Calculated properties

Q: What does r²SCAN molecular dynamics give for the recoil ejection of N from the surface of initially clean Cu(110) with 1.4 N atoms added per nm² (outermost N atom with 5 N-Cu bonds to the surface, 4.789 eV recoil along the outward surface normal, 0.72 nm² cell, 0 K, single trajectory)?
A: The kinetic energy of N along the surface normal at t = 6.83 fs is 3.93 eV, the kinetic energy of N along the surface normal at t = 14.98 fs is 2.21 eV, the kinetic energy of N along the surface normal at t = 26.64 fs is 0.98 eV, the kinetic energy of N along the surface normal at t = 40.11 fs is 0.55 eV and the kinetic energy of N along the surface normal at t = 62.56 fs is 0.32 eV.